Formula, System, Method, Remark, Potential energy (relative to the slab at rest and the projectile far away) [eV]
bare Pt(111), "one impact of a neutral 14.3 eV Xe atom, incident at 45° from the normal, on a line that passes 1.08 Å from Pt at the top and 1.87 Å from Pt at the top, slab at 0 K, at the moment of the greatest force on the projectile", PBEsol on r2SCAN geometries, "not checked against measurements; one trajectory, not a mean", 5.33
clean W(110), "one impact of a neutral 15 eV Ar atom, incident along the normal, on a line that passes 0.87 Å from W at the top and 0.84 Å from W 2.1 Å below the top, slab at 0 K, at the moment of the greatest force on the projectile", RPBE on r2SCAN geometries, "not checked against measurements; one trajectory, not a mean", 11.56
(2×1)-reconstructed silicon (100) surface with one chlorine atom bonded to each dimer atom, "one impact of a neutral 25 eV H atom, incident along the normal, on a line that passes 1.91 Å from Si 1.2 Å below the top and 0.14 Å from Si 2.5 Å below the top, slab at 0 K, at the moment of the greatest force on the projectile", RPBE on r2SCAN geometries, "not checked against measurements; the pseudopotentials make the closest collision's repulsion too low; one trajectory, not a mean", 23.28